According to harmonic transition-state theory on optB88-vdW//rev-vdW-DF2, the reaction CH3OH* → CH3* + OH* on Mo(110) precovered with 2.3 (EtCp) per nm² (1.75 nm² cell) (remark: the same calculation in rev-vdW-DF2 missed its lab check on clean surfaces' barriers) has a log10 of the forward rate constant in s⁻¹ at 200 °C of 2.3, a log10 of the forward rate constant in s⁻¹ at 300 °C of 4.1, a log10 of the forward rate constant in s⁻¹ at 400 °C of 5.3, a log10 of the reverse rate constant in s⁻¹ at 300 °C, per site at unit coverages of -11.3 and a log10(s_r) at 300 °C, with s_r the reactive sticking coefficient without blocking by the layer of -7.1.
At the harmonic transition-state theory on optB88-vdW//rev-vdW-DF2 level, the reaction cyclo[CCCH2CH2CH(O)CCH2CH]* → cyclo[CCCH2CH2CH(O)CCHCH]* + H* on Ir(100) (remark: the same calculation in rev-vdW-DF2 missed its lab check on barriers) shows a log10 of the forward rate constant in s⁻¹ at 200 °C of 7.8, a log10 of the forward rate constant in s⁻¹ at 300 °C of 8.8, a log10 of the forward rate constant in s⁻¹ at 400 °C of 9.5 and a log10 of the reverse rate constant in s⁻¹ at 300 °C, per site at unit coverages of 6.6.
At the harmonic transition-state theory on RPBE//rev-vdW-DF2 level, the dissociation of adsorbed AlCl3F into adsorbed AlCl3 and adsorbed F on the Al-terminated (110) surface of Al3Ta precovered with 8.6 F per nm² (simulation cell of 1.4 nm² in the surface plane) (remark: the surface itself rearranges; an adsorbed state may be short-lived; only an estimate, as no saddle converged; may be too fast, as any rise to the separated fragments isn't counted) shows a log10 of the forward rate constant in s⁻¹ at 200 °C of -5.9, a log10 of the forward rate constant in s⁻¹ at 300 °C of -2.6 and a log10 of the forward rate constant in s⁻¹ at 400 °C of -0.2.
At the harmonic transition-state theory on RPBE//rev-vdW-DF2 level, the elementary step CH3CC* → CH2CC* + H* at the Al/Ru-terminated (110) surface of RuAl shows a log10 of the forward rate constant in s⁻¹ at 200 °C of 5.6, a log10 of the forward rate constant in s⁻¹ at 300 °C of 7.0, a log10 of the forward rate constant in s⁻¹ at 400 °C of 7.9 and a log10 of the reverse rate constant in s⁻¹ at 300 °C, per site at unit coverages of 7.7.